DFT results

Q: What does PET-OMAD-S (machine-learned potential) give for GaInAu6Sc8 (C2/m)?
A: The bulk modulus K is 100 GPa.

Q: What does PET-OMat-S (machine-learned potential) give for CoRh2Nb (P4/mmm)?
A: The bulk modulus K is 231 GPa.

Task: estimate the PET-OMat-S (machine-learned potential) result for ZnPd3V2 (P4/mmm).
Answer: bulk modulus K 172 GPa

Task: estimate the r2SCAN result for BaGe (P-1).
Answer: bulk modulus K 30 GPa

Task: estimate the r²SCAN+D3(BJ) result for AsFCl2 (Cm) (remark: doubtful: it relaxed to a cell whose proportions differ from the given one's by over 8%).
Answer: bulk modulus K 9 GPa

Q: What does rev-vdW-DF2 give for rock-salt GeS (2 GPa) (remark: doubtful)?
A: The bulk modulus K is 74 GPa.
Experiment gives GeS (alpha-SnS type, Pnma) at ambient pressure a bulk modulus of 40.7 GPa.

Task: estimate the MACE-MPA-0 (machine-learned potential) result for Eu3Sn2Se2Te3 (C2/m).
Answer: bulk modulus K 38 GPa

Task: estimate the MACE-MPA-0 (machine-learned potential) result for CdZn5SiO8 (Immm).
Answer: bulk modulus K 147 GPa